Within HSE06@PBE, germanium on the gallium site in GaNO4 (space group I-4) (1 in 4) is found to have a calculated energy gap between occupied and unoccupied states of 2.900 eV, a net magnetic moment of the simulation cell (spin only) of 1 μ_B and a maximum local spin moment of 0.236 μ_B.

Within HSEsol, I substituting for S (6-fold site) in a sheet of Sb2S3 (under -0.5% of biaxial strain in its plane, 3.7% I) is found to have a calculated energy gap between occupied and unoccupied states of 0.000 eV.

Nickel on the cobalt site in Co3IrSi4 (space group R3) (8.33% Ni) was studied in r2SCAN, where its calculated energy gap between occupied and unoccupied states equals 0.000 eV.

Within PBE, a neutral germanium vacancy defect (site 6 of 9) in Ge9Si (space group Cm) (30-atom cell) is found to have a calculated energy gap between occupied and unoccupied states of 0.000 eV.

A neutral nitrogen vacancy defect in NTi3Tl (space group Pm-3m) (35-atom cell) was studied in PBE (remark: doubtful: the moment doesn't fit the electron count, so bands are partly filled on this k-mesh), where its calculated energy gap between occupied and unoccupied states equals 0.000 eV.

Indium on the lead site in Pb2S6Ti (space group P-3m1) (1 in 8) was studied in LDA, where its calculated energy gap between occupied and unoccupied states equals 0.000 eV.

Within PBE, zirconium on the niobium site in niobium arsenide (space group I41md) (5.56% Zr) is found to have a calculated energy gap between occupied and unoccupied states of 0.000 eV.

Bi2Sb2SeTe5 (space group Cm) was studied in LDA, where its calculated energy gap between occupied and unoccupied states equals 0.072 eV.

Within PBE, a neutral S vacancy (site 5 of 8) in a sheet of BiIr2NbS8 (36-atom cell) is found to have a calculated energy gap between occupied and unoccupied states of 0.039 eV.

A neutral arsenic antisite on the indium site in As4GaIn3 (space group P-43m) (32-atom cell) was studied in PBE, where its calculated energy gap between occupied and unoccupied states equals 0.000 eV.

Within PBE+D3(BJ), neutral oxygen at an interstitial site in Sb2SeTe2 (space group P1) (30-atom cell) is found to have a calculated energy gap between occupied and unoccupied states of 0.161 eV.

Within AM05, S substituting for Sb in hexagonal LiZnSb (space group P63mc) (25% S) is found to have a calculated energy gap between occupied and unoccupied states of 0.000 eV.

Within WC, CIn2S (space group R3m) is found to have a calculated energy gap between occupied and unoccupied states of 0.000 eV.

A neutral chromium vacancy defect in 2H-chromium diselenide (under +1% of biaxial strain in the (0001) plane, 24-atom cell) was studied in rev-vdW-DF2 (remark: doubtful: the moment doesn't fit the electron count, so bands are partly filled on this k-mesh), where its calculated energy gap between occupied and unoccupied states equals 0.000 eV.

Mn substituting for Cr in rhombohedral CrCl3 (space group R-3) (1 in 8) was studied in r2SCAN+rVV10, where its calculated energy gap between occupied and unoccupied states equals 0.000 eV.

Within r2SCAN, Si7Sn9 (space group Cm) is found to have a calculated energy gap between occupied and unoccupied states of 0.163 eV.

Within LDA, S2Se3Te3Zr4 (space group P3m1) is found to have a calculated energy gap between occupied and unoccupied states of 0.000 eV.

Within PBE+D3(BJ), antimony on the titanium site (site 1 of 2) in HfS8Ti2Zr (space group P2/m) (1 in 4) is found to have a calculated energy gap between occupied and unoccupied states of 0.000 eV.

Within mBJ, a neutral tantalum vacancy defect in ferroelectric lithium tantalate (40-atom cell) is found to have a calculated energy gap between occupied and unoccupied states of 0.000 eV.

A neutral arsenic antisite on the antimony site (site 2 of 2) in As2Ga3Sb (space group P3m1) (36-atom cell) was studied in PBE, where its calculated energy gap between occupied and unoccupied states equals 0.000 eV.

Rubidium on the barium site in AgBaBi (space group P63/mmc) (1 in 8) was studied in r2SCAN, where its calculated energy gap between occupied and unoccupied states equals 0.000 eV.

A neutral P vacancy in In2PN (space group P-4m2) (32-atom cell) was studied in r2SCAN, where its calculated energy gap between occupied and unoccupied states equals 0.000 eV.

Within rev-vdW-DF2, a neutral scandium vacancy defect in S6ScTa (space group Pm) (32-atom cell) is found to have a calculated energy gap between occupied and unoccupied states of 0.000 eV.

Within r2SCAN+D3(BJ), P substituting for Te (site 6 of 6) in As2SbTe3 (space group P3m1) (1 in 18) is found to have a calculated energy gap between occupied and unoccupied states of 0.000 eV.

Within RPBE, bismuth on the tin site in MoSiSn (space group P3212) (1 in 9) is found to have a calculated energy gap between occupied and unoccupied states of 0.000 eV.

Within rev-vdW-DF2, Si substituting for Sb (site 1 of 2) in GeSb2S4 (space group R3m) (1 in 8) is found to have a calculated energy gap between occupied and unoccupied states of 0.000 eV.

Within PBE, a neutral W vacancy in 2H-WSe2 (space group P63/mmc) (under +0.8% of biaxial strain in the (0001) plane, 24-atom cell) (remark: doubtful: the moment doesn't fit the electron count, so bands are partly filled on this k-mesh) is found to have a calculated energy gap between occupied and unoccupied states of 0.000 eV.

Within SCAN, Mo3Te3Tl (space group P63/m) is found to have a calculated energy gap between occupied and unoccupied states of 0.000 eV.

As2In5Sb3 (space group Cm) was studied in PBE, where its calculated energy gap between occupied and unoccupied states equals 0.000 eV.

Within LDA, a neutral zirconium antisite on the titanium site in S6Ti2Zr (space group P-3m1) (36-atom cell) is found to have a calculated energy gap between occupied and unoccupied states of 0.060 eV.

Indium on the tin site (site 2 of 2) in O3PbSn2 (space group P4/nmm) (1 in 8) was studied in PBEsol, where its calculated energy gap between occupied and unoccupied states equals 0.000 eV.

Within PBE, sulfur on the nitrogen site (site 4 of 6) in AlGaIn4N6 (space group P3m1) (1 in 18) is found to have a calculated energy gap between occupied and unoccupied states of 0.000 eV.